DFT results

At the r²SCAN+rVV10 level, a t-Hf$_{0.5}$Zr$_{0.5}$O$_2$ (112) slab in vacuum (P42/nmc, 7 cation layers) (hkl relative to a 3.6 Å × 3.6 Å × 5.2 Å cell, alternating Hf and Zr cation planes, unpassivated) (remark: not checked against measurements; it may have no barrier to the lower form; only metastable; the k-mesh can miss a band edge) shows an ionization energy of the surface with the higher vacuum level of 6.62 eV, an ionisation energy I measured to the lower of the slab's two vacuum levels of 6.49 eV, an electron affinity of the surface with the higher vacuum level of 2.57 eV and an electron affinity χ at the face with the lower vacuum level of 2.44 eV.